First-principles data

InGaAlN3 [Cm], Zr_In defect (site 2 of 2), substitution level 1/6; GGA-PBE; substitutional energy -2.34 eV